Relaxed structures from a DFT study of N on O's site next to Si on Zn's site in ZnO (P63mc)

They can include metastable forms, forms that only their symmetry keeps from distorting, and reference structures, such as a clean host or a free molecule. Many lattices were held, and may come from another functional. Learned potentials proposed many of the starting structures, and made any amorphous part.

A supercell with the defect (1 N, 35 O, 1 Si and 35 Zn atoms, charge +1), relaxed in r2SCAN:
72
Lattice="1.6177 -8.4059 -5.2115 -1.6177 8.4059 -5.2115 9.7063 0 -5.2115" pbc="T T T"
O 8.099 -0.918 -13.633
Zn 8.116 0.944 -13.058
Zn 9.727 -1.866 -13.03
O 9.714 -1.891 -11.055
O 6.5 -1.817 -11.051
O 4.882 0.926 -11.053
O 6.466 3.73 -11.067
O 8.1 -4.675 -11.031
O 8.104 6.501 -11.039
O 8.315 1.099 -10.944
Zn 6.483 -3.713 -10.434
Zn 9.725 -3.749 -10.412
Zn 8.131 -0.958 -10.417
Zn 1.621 -0.916 -10.425
Zn 4.838 -0.947 -10.422
Zn 3.229 1.864 -10.442
Zn 6.442 1.897 -10.405
Zn 4.844 4.685 -10.427
Zn 8.047 4.658 -10.409
O 3.228 -3.741 -8.461
O 6.476 -3.715 -8.454
O 1.62 -0.911 -8.455
O 8.107 -0.921 -8.455
O 0.002 1.863 -8.48
O 3.217 1.854 -8.467
O 8.085 4.66 -8.451
O 8.109 -6.554 -8.424
O 9.726 -3.753 -8.418
O 4.85 -0.934 -8.445
O 6.469 1.873 -8.446
O 1.599 4.653 -8.424
O 4.859 4.676 -8.449
Zn 6.465 -7.474 -7.829
Zn 4.866 -4.65 -7.809
Zn 8.075 -4.67 -7.839
Zn 1.617 -4.635 -7.829
Zn 3.227 -1.859 -7.815
Zn 6.472 -1.854 -7.814
Zn 9.714 -1.877 -7.81
Zn 4.831 0.936 -7.813
Zn 8.054 0.923 -7.822
Zn 0.005 3.701 -7.845
Zn 3.245 3.721 -7.838
Zn 6.459 3.742 -7.791
Zn 1.611 6.534 -7.829
Zn 4.847 6.544 -7.824
Zn 1.61 0.943 -7.732
O 3.23 -7.471 -5.914
O 1.626 -4.691 -5.879
O 8.099 0.934 -5.869
O 3.258 3.756 -5.859
O 4.845 -4.66 -5.832
O 3.203 -1.852 -5.834
O 6.476 -1.85 -5.835
O 4.821 0.954 -5.832
N 1.417 1.057 -5.757
O 1.598 6.499 -5.841
O -0.03 3.457 -5.734
Zn 1.635 -6.549 -5.227
Zn 3.224 -3.72 -5.208
Zn 4.836 -0.924 -5.219
Zn 8.101 -0.936 -5.203
Zn 1.596 -0.848 -5.235
Si 0.028 1.852 -5.214
Zn 3.156 1.864 -5.234
Zn 6.457 1.857 -5.208
Zn 1.662 4.652 -5.209
O -0.032 1.886 -3.525
O 1.607 -0.943 -3.234
O 4.844 -0.937 -3.237
O 3.247 1.896 -3.232
Zn 1.659 0.918 -2.666

A supercell with the defect (1 N, 35 O, 1 Si and 35 Zn atoms, charge +1), relaxed in HSE06:
72
Lattice="1.6177 -8.4059 -5.2115 -1.6177 8.4059 -5.2115 9.7063 0 -5.2115" pbc="T T T"
O 8.097 -0.916 -13.634
Zn 8.119 0.945 -13.062
Zn 9.724 -1.864 -13.032
O 9.712 -1.891 -11.054
O 6.5 -1.817 -11.05
O 4.884 0.928 -11.051
O 6.465 3.732 -11.065
O 8.098 -4.674 -11.031
O 8.103 6.5 -11.037
O 8.32 1.101 -10.942
Zn 6.483 -3.712 -10.433
Zn 9.725 -3.749 -10.415
Zn 8.132 -0.959 -10.414
Zn 1.62 -0.919 -10.426
Zn 4.84 -0.945 -10.423
Zn 3.229 1.863 -10.442
Zn 6.444 1.9 -10.404
Zn 4.842 4.686 -10.426
Zn 8.046 4.657 -10.407
O 3.23 -3.74 -8.458
O 6.477 -3.717 -8.452
O 1.618 -0.912 -8.453
O 8.106 -0.923 -8.453
O 0.001 1.864 -8.483
O 3.216 1.855 -8.465
O 8.084 4.661 -8.45
O 8.112 -6.553 -8.424
O 9.727 -3.754 -8.418
O 4.85 -0.934 -8.445
O 6.468 1.873 -8.446
O 1.598 4.652 -8.424
O 4.858 4.677 -8.447
Zn 6.47 -7.474 -7.829
Zn 4.867 -4.653 -7.809
Zn 8.078 -4.67 -7.838
Zn 1.617 -4.632 -7.832
Zn 3.226 -1.855 -7.815
Zn 6.47 -1.855 -7.814
Zn 9.714 -1.879 -7.809
Zn 4.828 0.936 -7.814
Zn 8.052 0.922 -7.828
Zn 0.006 3.698 -7.849
Zn 3.243 3.721 -7.837
Zn 6.458 3.743 -7.793
Zn 1.611 6.532 -7.829
Zn 4.847 6.545 -7.825
Zn 1.606 0.944 -7.734
O 3.23 -7.473 -5.916
O 1.624 -4.692 -5.88
O 8.1 0.934 -5.874
O 3.256 3.757 -5.856
O 4.845 -4.661 -5.831
O 3.202 -1.851 -5.833
O 6.474 -1.849 -5.834
O 4.822 0.953 -5.832
N 1.416 1.058 -5.754
O 1.599 6.499 -5.839
O -0.028 3.453 -5.732
Zn 1.635 -6.551 -5.232
Zn 3.224 -3.721 -5.21
Zn 1.593 -0.852 -5.232
Zn 4.835 -0.924 -5.219
Zn 8.099 -0.935 -5.207
Si 0.03 1.852 -5.214
Zn 3.159 1.867 -5.232
Zn 6.457 1.857 -5.211
Zn 1.664 4.654 -5.205
O -0.031 1.887 -3.529
O 1.607 -0.945 -3.231
O 4.843 -0.937 -3.234
O 3.249 1.893 -3.229
Zn 1.662 0.916 -2.671

A supercell with the defect (1 N, 35 O, 1 Si and 35 Zn atoms, charge +1), relaxed in PBEsol:
72
Lattice="1.6177 -8.4059 -5.2115 -1.6177 8.4059 -5.2115 9.7063 0 -5.2115" pbc="T T T"
O 8.097 -0.919 -13.635
Zn 8.115 0.943 -13.061
Zn 9.727 -1.864 -13.03
O 9.717 -1.89 -11.055
O 6.5 -1.818 -11.052
O 4.882 0.926 -11.054
O 6.465 3.732 -11.067
O 8.099 -4.674 -11.033
O 8.103 6.503 -11.04
O 8.307 1.094 -10.95
Zn 6.484 -3.712 -10.433
Zn 9.725 -3.749 -10.413
Zn 8.132 -0.961 -10.416
Zn 1.622 -0.919 -10.425
Zn 4.84 -0.946 -10.421
Zn 3.23 1.863 -10.441
Zn 6.44 1.899 -10.404
Zn 4.842 4.686 -10.426
Zn 8.045 4.661 -10.408
O 3.23 -3.739 -8.459
O 6.476 -3.716 -8.454
O 1.62 -0.911 -8.456
O 8.105 -0.923 -8.455
O 0.002 1.862 -8.48
O 3.215 1.853 -8.468
O 8.084 4.662 -8.451
O 8.108 -6.553 -8.426
O 9.724 -3.752 -8.42
O 4.851 -0.934 -8.445
O 6.467 1.873 -8.446
O 1.601 4.653 -8.426
O 4.857 4.676 -8.449
Zn 6.466 -7.475 -7.829
Zn 4.866 -4.653 -7.809
Zn 8.077 -4.671 -7.837
Zn 1.617 -4.631 -7.828
Zn 3.227 -1.857 -7.813
Zn 6.471 -1.855 -7.813
Zn 9.714 -1.877 -7.81
Zn 4.829 0.936 -7.811
Zn 8.051 0.922 -7.823
Zn 0.006 3.701 -7.848
Zn 3.244 3.719 -7.836
Zn 6.458 3.743 -7.792
Zn 1.612 6.534 -7.828
Zn 4.846 6.543 -7.825
Zn 1.609 0.942 -7.731
O 3.231 -7.472 -5.91
O 1.625 -4.691 -5.877
O 8.098 0.934 -5.87
O 3.259 3.754 -5.858
O 4.845 -4.661 -5.833
O 3.202 -1.852 -5.833
O 6.474 -1.85 -5.835
O 4.82 0.954 -5.832
N 1.428 1.052 -5.762
O 1.601 6.5 -5.841
O -0.028 3.469 -5.739
Zn 1.633 -6.55 -5.228
Zn 3.225 -3.72 -5.208
Zn 4.835 -0.924 -5.219
Zn 8.1 -0.936 -5.204
Zn 1.597 -0.846 -5.234
Si 0.028 1.852 -5.216
Zn 3.155 1.863 -5.233
Zn 6.456 1.857 -5.209
Zn 1.667 4.655 -5.206
O -0.03 1.885 -3.516
O 1.608 -0.944 -3.235
O 4.844 -0.937 -3.237
O 3.247 1.894 -3.233
Zn 1.662 0.916 -2.662

A supercell with the defect (1 N, 35 O, 1 Si and 35 Zn atoms, charge +1), relaxed in RPBE:
72
Lattice="1.6177 -8.4059 -5.2115 -1.6177 8.4059 -5.2115 9.7063 0 -5.2115" pbc="T T T"
O 8.1 -0.921 -13.627
Zn 9.732 -1.87 -13.032
Zn 8.116 0.941 -13.046
O 9.719 -1.892 -11.054
O 6.499 -1.809 -11.054
O 4.881 0.92 -11.055
O 6.467 3.727 -11.07
O 8.102 -4.675 -11.025
O 8.106 6.503 -11.038
O 8.311 1.099 -10.945
Zn 6.484 -3.705 -10.439
Zn 9.729 -3.748 -10.404
Zn 4.832 -0.953 -10.422
Zn 1.622 -0.911 -10.427
Zn 8.134 -0.949 -10.424
Zn 3.229 1.861 -10.45
Zn 6.442 1.89 -10.408
Zn 4.848 4.685 -10.43
Zn 8.049 4.658 -10.412
O 3.226 -3.742 -8.465
O 6.476 -3.711 -8.457
O 1.621 -0.907 -8.456
O 8.108 -0.916 -8.459
O 3.213 1.848 -8.474
O 0.004 1.86 -8.472
O 8.086 4.657 -8.452
O 8.109 -6.558 -8.42
O 9.726 -3.753 -8.411
O 4.85 -0.935 -8.445
O 6.468 1.872 -8.446
O 1.6 4.652 -8.42
O 4.861 4.674 -8.45
Zn 6.461 -7.477 -7.832
Zn 8.073 -4.672 -7.843
Zn 1.618 -4.64 -7.823
Zn 4.866 -4.644 -7.809
Zn 3.226 -1.862 -7.816
Zn 9.712 -1.874 -7.809
Zn 6.477 -1.848 -7.814
Zn 4.83 0.936 -7.814
Zn 8.059 0.928 -7.818
Zn 0.006 3.7 -7.834
Zn 3.247 3.715 -7.842
Zn 6.461 3.741 -7.787
Zn 1.609 6.536 -7.832
Zn 4.844 6.542 -7.828
Zn 1.613 0.941 -7.722
O 3.227 -7.469 -5.921
O 1.627 -4.694 -5.873
O 8.1 0.935 -5.864
O 3.261 3.755 -5.862
O 4.845 -4.659 -5.831
O 3.199 -1.852 -5.834
O 6.479 -1.847 -5.834
O 4.817 0.956 -5.832
N 1.419 1.059 -5.754
O 1.593 6.496 -5.844
O -0.031 3.462 -5.734
Zn 1.636 -6.552 -5.219
Zn 3.224 -3.72 -5.202
Zn 4.836 -0.925 -5.226
Zn 8.105 -0.935 -5.197
Zn 1.597 -0.841 -5.238
Si 0.028 1.853 -5.213
Zn 3.153 1.865 -5.236
Zn 6.456 1.853 -5.204
Zn 1.655 4.646 -5.217
O -0.034 1.887 -3.52
O 1.605 -0.942 -3.238
O 4.842 -0.939 -3.242
O 3.248 1.901 -3.234
Zn 1.651 0.926 -2.675
